Pd15PtCd4 [P4/mmm], (113) surface; r2SCAN meta-GGA; vacuum work function 4.82 eV
(105)-oriented tetragonal molybdenum nitride Mo₂N surface [I4₁/amd, tetragonal]; r2SCAN meta-GGA; vacuum work function 3.83 eV; vs lab value: Mo2N (phase not stated): work function 5.33 eV
Heusler MgNi2In [Fm-3m], (331) surface, no spin; r2SCAN meta-GGA; vacuum work function 4.10 eV
(210)-oriented orthorhombic niobium silicide NbSi surface [Pnma, orthorhombic]; r2SCAN meta-GGA; vacuum work function 4.44 eV
RuTaO4 [Cmmm], (100) surface; r2SCAN meta-GGA; vacuum work function 5.38 eV
La3SnSi [Cmmm], (201) surface; r2SCAN meta-GGA; vacuum work function 2.92 eV
(111)-oriented tetragonal indium tin telluride InSn₃Te₄ surface [P4/mmm, tetragonal]; r2SCAN meta-GGA; vacuum work function 4.31 eV
(023)-oriented orthorhombic holmium indium selenide Ho₄InSe₂ surface [Cmcm, orthorhombic]; r2SCAN+rVV10; vacuum work function 3.27 eV
(102)-oriented tetragonal Rb-In compound RbIn₄ surface [I4/mmm, tetragonal]; r2SCAN meta-GGA; vacuum work function 3.29 eV
(130)-oriented orthorhombic iron aluminum silicide Fe₃Al₂Si₄ surface [Cmcm, orthorhombic], without spin polarization; r2SCAN meta-GGA; vacuum work function 4.68 eV
(112)-oriented orthorhombic titanium manganese boride TiMn₂B₄ surface [Immm, orthorhombic]; r2SCAN meta-GGA; vacuum work function 4.63 eV
Fe13Co2 [C2/m], (001) surface; r2SCAN meta-GGA; vacuum work function 3.67 eV
(112)-oriented tetragonal V-Mo-Al compound V₄Mo₃Al surface [P4/mmm, tetragonal]; r2SCAN meta-GGA; vacuum work function 4.72 eV
hexagonal Mn5Si3 [P63/mcm], (10-12) surface; r2SCAN meta-GGA; vacuum work function 4.38 eV
(0001)-oriented hexagonal Mg-In compound Mg₃In surface [P6₃/mmc, hexagonal]; DFT-LDA; vacuum work function 3.77 eV
(111)-oriented tetragonal Ta-Ni-Pt compound TaNiPt₂ surface [I4/mmm, tetragonal], without spin polarization; r2SCAN meta-GGA; vacuum work function 4.72 eV